Simulation summary

Formula; Space group; Theory; Screening parameter μ [Å⁻¹]
orthorhombic SrAu₂SiSe₄; C222₁; a fit to the RPA's screening (on r2SCAN's bands); 1.23
triclinic Li₂C₆N₉H₂Cl; P1; a fit to the RPA's screening (on r2SCAN's bands); 1.30
cubic Al₈SbAs₇; F-43m; a fit to the RPA's screening (on r2SCAN's bands); 1.17
BiZnO2Cl; P21/m; a fit to the RPA's screening (on r2SCAN's bands); 1.30
orthorhombic AgAlTe₂; Ibam; a fit to the RPA's screening (on r2SCAN's bands); 1.19
post-titanite CaGe₂O₅; -; a fit to the RPA's screening (on r2SCAN's bands); 1.46
orthorhombic Be₂PN₃; Cmc2₁; a fit to the RPA's screening (on r2SCAN's bands); 1.51
Na3TeF; Pm-3m; a fit to the RPA's screening (on r2SCAN's bands); 1.12
sulvanite Cu3VS4; P-43m; a fit to the RPA's screening (on r2SCAN's bands); 1.28
monoclinic Al₂Si₂O₇; C2/c; a fit to the RPA's screening (on r2SCAN's bands); 1.44
GaAl3N4; Pm; a fit to the RPA's screening (on r2SCAN's bands); 1.40
orthorhombic MgGe₂O₅; Pbam; a fit to the RPA's screening (on r2SCAN's bands); 1.46
Mg7SiN6; Ibam; a fit to the RPA's screening (on r2SCAN's bands); 1.32
AlSnF5; Immm; a fit to the RPA's screening (on r2SCAN's bands); 1.31
Ba5Bi2O2; Ima2; a fit to the RPA's screening (on r2SCAN's bands); 1.12
tetragonal Cu₂S; -; a fit to the RPA's screening (on r2SCAN's bands); 1.37
tetragonal Ga₂GeSe; I-42d; a fit to the RPA's screening (on r2SCAN's bands); 1.17
monoclinic Ga₃AlN₄; Pm; a fit to the RPA's screening (on r2SCAN's bands); 1.42
cubic CaPo; Fm-3m; a fit to the RPA's screening (on r2SCAN's bands); 1.15
ZnSb2O6; P42/mnm; a fit to the RPA's screening (on r2SCAN's bands); 1.44
tetragonal LiAlTe₂; I-42d; a fit to the RPA's screening (on r2SCAN's bands); 1.11
orthorhombic HfSnO₄; Cmmm; a fit to the RPA's screening (on r2SCAN's bands); 1.45
beta-SnWO₄; -; a fit to the RPA's screening (on r2SCAN's bands); 1.28
Nd3Ga3Al2SnO14; P321; a fit to the RPA's screening (on r2SCAN's bands); 1.39
tetragonal Pb₂ZrTiO₆; P4mm; a fit to the RPA's screening (on r2SCAN's bands); 1.38
zinc-blende CdSe; F-43m; a fit to the RPA's screening (on r2SCAN's bands); 1.17
cubic CuBC₄N₄; P-43m; a fit to the RPA's screening (on r2SCAN's bands); 1.22
rhombohedral Sr₃Sc(BO₃)₃; R-3; a fit to the RPA's screening (on r2SCAN's bands); 1.44